HSE06 gives AlB2-type TiB2 (P6/mmm) (-1.5% uniaxial strain along [11-20]) a lowest zone-centre optic mode frequency (negative when imaginary) of 536.1 cm⁻¹.

PBEsol predicts that V3InC2 (No. 194) has a lowest zone-centre optic mode frequency (negative when imaginary) of 62.65 cm⁻¹, a basal-plane ρ_e-ph at 300 K of 18.39 μΩ-cm, a phonon-induced electrical resistivity in the c direction at 300 K of 80.71 μΩ-cm, a λ of 0.308 and an electronic MFP λ_e (T = 300 K) of 5.530 nm.